DFT results

Formula; Space group; System; Method; Remark; Result
(100)-oriented PbSn₂Te₃ surface; Immm; 6.7 Å film; HSE06 hybrid DFT; doubtful: it includes the strain energy of another functional's geometry; surface formation energy 0.4 J/m²
cobalt(II) fluorosulfate (CoS₂O₆F₂); P-3; -; rVV10; doubtful; calculated widest DOS gap near the Fermi level EF 1.008 eV
PbVO₃Cl; Pnma; Va(O) (q = 0) defect (2-fold site), 48-atom cell; DFT (PBEsol); -; "total spin moment ms of the cell 2 Bohr magnetons; highest spin magnetic moment among all atomic sites 0.322 Bohr magnetons"
ScZr₄N₄; I4/m; O(N) defect, 1 in 16; r2SCAN meta-GGA; -; mean density of states in a window of roughly ±0.4 eV centred on EF 0.370 states/eV per atom
ZrSnS4; Pmn21; sheet, 1 layer; rev-vdW-DF2; doubtful: the gap is so narrow that the bands may be inverted; electron band mass 0.37 m_0
Rb2InBiBr6; R3; Sr substituting for Rb (site 1 of 2), 1 in 6; r2SCAN meta-GGA; -; "average distance from the dopant site to its 6 nearest neighbors 3.111 Å; change in average atomic volume -0.561 %"
(11-20)-oriented Zr₃NbAl₂C₂ surface; P3m1; 8.1 Å film; r2SCAN meta-GGA; -; mean density of states in a window of roughly ±0.2 eV centred on EF 0.558 states/eV per atom
Na₃Ba₃Sb₂Bi; P-62m; -; DFT (PBEsol); -; formation energy per atom -0.8 eV per atom
Y4Co4Ga; C2/m; neutral Y vacancy (14-fold site), 27-atom cell; HSE12s; -; "mean density of states in a window of roughly ±0.4 eV centred on EF 0.584 states/eV per atom; spin polarization P close to the Fermi level -4.22 %; total spin moment ms of the cell 17.82 Bohr magnetons; highest spin magnetic moment among all atomic sites 2.003 Bohr magnetons"
Zr₅Te₄; I4/m; Na(Zr) defect (12-fold site), 1 in 15; r2SCAN meta-GGA; -; "lattice parameter a 10.84 Å; c-axis length 3.926 Å; average distance from the dopant site to its 12 nearest neighbors 3.168 Å; change in average atomic volume 0.726 %"
(100)-oriented BaMnFeAs₂ surface; I-4m2; 7.9 Å film; HSE03; doubtful: it includes the strain energy of another functional's geometry; surface formation energy 0.8 J/m²
Co4ZnGa3; R-3m; (11-20) surface, 10.0 Å film; DFT (PBEsol); -; E_vac − EF 4.9 eV
Mo₂Mn₃Co; R-3m; -; SG4; -; mean density of states in a window of roughly ±0.4 eV centred on EF 1.204 states/eV per atom
(100)-oriented RuNiCuAl₂ surface; I4mm; 5.9 Å film; r2SCAN meta-GGA; -; mean density of states in a window of roughly ±0.2 eV centred on EF 0.694 states/eV per atom
BaAuAl₂Ge; I4mm; Vac(Ba) (q = 0) defect, 25-atom cell, from the pure elements; MACE-MPA-0 (machine-learned potential); -; E_f 2.8 eV
(010)-oriented Pd₂SnP surface; Pnma; 9.2 Å film; HSE06 hybrid DFT; -; E_vac − EF 4.7 eV
Ba₃SrPt₃; R-3; -; r2SCAN meta-GGA; -; volume per atom 34 Å³/atom
(010)-oriented MoNiB₂ surface; P2₁/m; 12.1 Å film; r2SCAN meta-GGA; -; "mean nearest-neighbour (NN) spacing 1.958 Å; slab thickness between the outermost nuclei 10.79 Å; min. internuclear distance 1.700 Å"
Nb2Sn3; Cmce; (010) surface, 10.1 Å film; HSE06 hybrid DFT; -; calculated bandgap energy 0.0 eV
BaSe2S; P-421m; (100) surface, 10.6 Å film; r2SCAN meta-GGA; -; surface formation energy 0.4 J/m²
(100)-oriented Cd₃Zn₂Se₂Te₃ surface; Imm2; 8.7 Å film; PBEsol+D3(BJ); -; calculated bandgap energy 1.3 eV
Zr6Co6Li2Ni; Immm; -; DFT-LDA; doubtful: it includes the strain energy of another functional's geometry; mixing energy relative to Zr₂Co₂Li and Zr₂Co₂Ni in the Immm structure -0.851 meV per atom
NbPt2; Immm; -; HSE06 hybrid DFT; -; "mean density of states in a window of roughly ±0.2 eV centred on EF 0.428 states/eV per atom; Fermi-surface average of vF 7.697 10⁵ m/s"
VZnHgGa; Pmmm; -; BEEF-vdW; -; mean density of states in a window of roughly ±0.4 eV centred on EF 0.657 states/eV per atom